Calculated properties

## aqueous cleavage of the Si-As bond of SiH2(OH)-AsH2 (a cluster model of arsenic-doped silicon) by acid hydrolysis with H3O⁺, with 3 extra explicit water molecules and 1 M etchant, via an associative route
LC-ωPBE-D3(BJ)/SMD//B3LYP-D4 results
remark: this method missed its lab check; no saddle was found, so a constrained structure stands in for it; in ωB97M-V/SMD it lies below a neighboring minimum, so is no barrier from that side; probably too high, as the hydronium must stay beside the bond
Gibbs free energy change ΔG on going from the separated reactants to the second TS (Si–O bond formation) at 25 °C: 53.4 kJ/mol

## Si-Ge bond breaking by F⁻(aq) in SiGe modeled as a Si(SiH3)2(OH)-GeH3 cluster, with 3 extra explicit water molecules and 1 M etchant, via an associative route
ωB97M-V/SMD//B3LYP-D4 results
remark: this method missed its lab check; no saddle was found, so a constrained structure stands in for it
ΔG‡(TS2) with respect to the separated reactants for Si–Ge bond scission at 25 °C: 27.7 kJ/mol

## aqueous scission of the yttrium–oxygen bond in YCl2(H2O)-OY(OH)2(H2O) (a molecular model for Y2O3) by HF in the presence of H3O⁺, with 3 extra waters treated explicitly, 1 mol L⁻¹ preassembled etchant, metal first coordinates the incoming group
LC-ωPBE-D3(BJ)/SMD//B3LYP-D4 results
remark: this method missed its lab check; includes the metal's uptake of water; the metal may hold too few waters; forms with a further bridge, which can be much lower, were left out
ΔG‡(TS2) with respect to the separated reactants for Y–O bond scission at 25 °C: -184.8 kJ/mol
Gibbs free energy of the product complex relative to the separated reactants at 25 °C: -209.3 kJ/mol

## the aqueous cleavage of the Si-N bond of Si(NH2)3-NH2 (a cluster model of silicon nitride) by water (helped by H3PO4), 3 further explicit waters, etchant at 1 mol/L, associative path
LC-ωPBE-D3(BJ)/SMD//B3LYP-D4 results
remark: this method missed its lab check; in ωB97M-V/SMD it lies below a neighboring minimum, so is no barrier from that side
G(TS2, 2 H transfers) − G(separated reactants) at 25 °C: -29.0 kJ/mol

## aqueous scission of the silicon–oxygen bond in Si(OH)3-OSi(OH)2F (a molecular model for SiO2) by HF in the presence of H3O⁺, explicit solvation by 3 extra waters, 1 molar etchant in preassociated form, associative channel
ωB97M-V/SMD//B3LYP-D4 results
remark: this method missed its lab check; in ωB97M-V/SMD it lies below a neighboring minimum, so is no barrier from that side
relative free energy of the second transition structure (H transfer) at 25 °C, with the sum of the isolated reactants set to zero: 41.5 kJ/mol
free energy of the third transition state (Si-O bond breaking with hydrogen transfer) with respect to the isolated reactants at 25 °C: 42.2 kJ/mol

## breaking of the silicon-silicon bond in SiH2(SiH3)-SiH3 (a molecular model of silicon) by the HF2⁻ ion in water, without additional explicit water molecules, etchant 1 mol L⁻¹, associative route
PBE0-D3(BJ)/SMD//B3LYP-D4 results
remark: this method missed its lab check; in ωB97M-V/SMD it lies below a neighboring minimum, so is no barrier from that side; with so few waters the separated reactants lie too high, so the etchant seems too reactive
ΔG(TS2, Si–Si cleavage) vs. separated reactants at 25 °C: 79.4 kJ/mol
G(TS3, H transfer) − G(isolated reactants) at 25 °C: 83.4 kJ/mol

## the aqueous cleavage of the Si-Ge bond of SiH2-Ge on an edge of a ten-atom cage cut from silicon and capped with H, as on a (100) face, with Si elsewhere (a cluster model of SiGe) by HF2⁻, 3 further explicit waters, etchant at 1 mol/L, associative path
ωB97M-V/SMD//B3LYP-D4 results
remark: this method missed its lab check; no saddle was found, so a constrained structure stands in for it
ΔG‡(TS2) with respect to the separated reactants for Si–Ge bond scission at 25 °C: 70.1 kJ/mol

## aqueous TaO(OH)2-OTaO(OH)2 + H2O2 reaction (Ta–O cleaved, etchant O–O bond preserved, Ta2O5 cluster model), with 3 extra explicit water molecules and 1 M etchant, route where the new group first attaches to the metal
ωB97M-V/C-PCM//B3LYP-D4 results
remark: this method missed its lab check; in ωB97M-V/SMD it lies below a neighboring minimum, so is no barrier from that side; includes the metal's uptake of water; the metal may hold too few waters; forms with a further bridge, which can be much lower, were left out
relative free energy of the second transition structure (H transfer) at 25 °C, with the sum of the isolated reactants set to zero: -146.0 kJ/mol